Formula; Symmetry; Theory; r2SCAN volume at 300 K including vibrational effects [Å^3/atom]
RhAs2; P21/c; r2SCAN, at 300 K with vibrations; 17.60
Ga2TeS2; I41md; r2SCAN, at 300 K with vibrations; 26.33
Mo2GaC MAX phase; -; r2SCAN, at 300 K with vibrations; 13.35
Zr2SnC MAX phase; P63/mmc; r2SCAN, at 300 K with vibrations; 18.24